formula, case, functional, isotropic ¹¹B hyperfine coupling constant [MHz], A_dip(¹¹B) (A∥ = A_iso + 2A_dip) [MHz], ¹¹B quadrupolar coupling constant C_Q [MHz], atomic spin population (Voronoi partitioning) [electrons]
h-boron nitride, "point defect B_N, at the measured lattice, charge -1, spin 1/2, about C3v symmetry, nucleus: B with 2 N at 1.46 Å and 1 B at 1.57 Å, 1.57 Å from the atom with the most spin, mean of 3 alike", DD-PBE0 on HSE06 geometries, -13.8, 5.61, 4.44, 0.097